Simulation summary

(Gd, Nb)-codoped t-HfO2 (P42/nmc) with dopants on 3.12% and 3.12% of cation sites, respectively, zero pressure, one Hf30GdNbO64 SQS by r2SCAN (remark: the same calculation in r2SCAN+rVV10 missed its lab check) => energy referenced to the polar Pca21 structure 68.1 meV per formula unit
first transition state for Si-O bond cleavage by HF with H3O⁺ in the SiO2 cluster model Si(OH)3-OSi(OH)F2 in water, 3 further explicit waters, etchant at 1 mol/L, its parts already together, associative path; at this point: Si-F forms and 2 H transfers by ωB97M-V/SMD//B3LYP-D4 => Wiberg index of the scissile Si–O bond to the leaving group 0.67, partial charge on the central Si from IAO population analysis 1.94 e, IAO charge on the leaving O -1.02 e, Wiberg bond index of the forming Si–F bond 0.21
wurtzite GaN alloyed with Sc at 50% of the cation sites, film orientation (0001), biaxial strain -1%, one Ga24Sc24N48 SQS, switching path: uniform, via layered hexagonal by PBEsol => spontaneous polarization Ps (half the switched charge along c) 108.5 μC cm⁻²
aqueous Ga(OH)2(H2O)-AsH2 + OH⁻ reaction (Ga–As cleavage, GaAs cluster model), microsolvated by 3 additional H2O, c(etchant) = 1 mol/L, bond hydrolysis by DLPNO-CCSD(T)/CBS//B3LYP-D4 plus ωB97M-V/SMD solvation (remark: this method missed its lab check; includes the metal's uptake of water; the metal may hold too few waters) => Gibbs energy change ΔG for forming the prereaction complex from the separated reactants at 25 °C -46.2 kJ mol⁻¹, ΔG‡ of the first step (concerted Ga–O formation and Ga–As cleavage) measured from the separated reactants at 25 °C 42.4 kJ mol⁻¹, Gibbs energy of the intermediate relative to the separated reactants (with the bond broken and no new group other than water on the metal, 25 °C) 27.2 kJ/mol, free energy of the hydrogen-transfer transition state TS2 with respect to the isolated reactants at 25 °C 28.1 kJ mol⁻¹, ΔG of the product complex vs. separated reactants (25 °C) -50.4 kJ mol⁻¹